{"formula": "Li2PbMgP2O8", "sg": "P-3", "case": "-1.6% uniaxial strain along [11-20]", "xc": "PBE", "remark": "doubtful", "hole mass (harmonic mean over directions) [m_e]": 4.079}
{"formula": "Y3In2Al3N8", "sg": "Cm", "xc": "PBEsol", "remark": "doubtful", "hole mass (harmonic mean over directions) [m_e]": 0.729}
{"formula": "Sr2ZrSnO6", "sg": "Pmm2", "xc": "PBEsol", "remark": "doubtful", "hole mass (harmonic mean over directions) [m_e]": 1.348}
{"formula": "Pb2HfTiO6", "sg": "P4/mmm", "xc": "revPBE", "hole mass (harmonic mean over directions) [m_e]": 0.456}
{"formula": "Cu3TeS3Cl", "sg": "R3m", "case": "-2.4% equibiaxial strain in (10-10), other strain components zero", "xc": "PW91", "remark": "doubtful", "hole mass (harmonic mean over directions) [m_e]": 0.862}
{"formula": "Li2AsTaO6", "sg": "R3", "xc": "PBE", "hole mass (harmonic mean over directions) [m_e]": 3.617}
{"formula": "LiAgF2", "sg": "Cm", "xc": "AM05", "remark": "doubtful", "hole mass (harmonic mean over directions) [m_e]": 3.495}
{"formula": "GaAlSb2", "sg": "Cm", "case": "ε_[001] = -0.8%, uniaxial", "xc": "LDA", "remark": "doubtful: the gap is so narrow that the bands may be inverted", "hole mass (harmonic mean over directions) [m_e]": 0.123}